{"formula": "C2/Mo(111)", "xc": "rev-vdW-DF2", "shortest C-Mo distance (adsorbate C, surface Mo) [Å]": 2.21, "intra-adsorbate C–C bond length [Å]": 1.41}